{"compound": "chalcopyrite AlCuTe2", "method": "HSEsol", "volume [Å³ per atom]": 26.8}